crystal & symmetry & system & theory & D(E) averaged from about 0.4 eV below to about 0.4 eV above EF [states/eV per atom] \\
\hline
Ta12Ag2Ir13 intermetallic & C2 & well-separated dopants & BEEF-vdW & 0.624 \\
Hf3Ir2CuAl3 & P31m & Au substituting for Ir, 1 in 6 & GGA-PBEsol & 0.334 \\